DFT results

Within r2SCAN, WC-type molybdenum phosphide (+2% (11-20) biaxial strain, out-of-plane dimension fixed) is found to have a density of states within about 0.2 eV of the Fermi energy of 0.395 states/eV per atom, a mean Fermi velocity ⟨vF⟩ of 6.095 10⁵ m/s, a strain energy of 20.31 meV/atom and a mean in-plane stress σ∥ (positive = tensile) of 10.75 GPa.